DFT (r2SCAN) gives Zr<sub>2</sub>GeSi<sub>3</sub>N<sub>8</sub> (space group #166) (remark: doubtful: it includes the strain energy of another functional's geometry) a mixing enthalpy with respect to R-3m Ge<sub>3</sub>Si<sub>3</sub>N<sub>8</sub> and R-3m Zr<sub>3</sub>Si<sub>3</sub>N<sub>8</sub> of 45.08 meV per atom. r2SCAN+D3(BJ) predicts that Sn<sub>2</sub>MgO<sub>3</sub> (space group #36) (remark: doubtful: it includes the strain energy of another functional's geometry) has a formation energy of -1.79 eV atom⁻¹. DFT-PBE gives Al substituting for Sn (next to 1 C) in Sn2CGe (space group Cm) (1 in 18) a lattice parameter a of 13.05 angstrom, a unit-cell parameter b of 3.892 angstrom, a cell parameter along the c axis of 11.47 angstrom, an average nearest-neighbor distance at the doped site of 2.005 angstrom and a change in average atomic volume of -1.760 %. DFT (r2SCAN) gives Sn<sub>4</sub>S<sub>7</sub>O (space group #1) (remark: doubtful: it includes the strain energy of another functional's geometry) a formation energy of -0.45 eV atom⁻¹.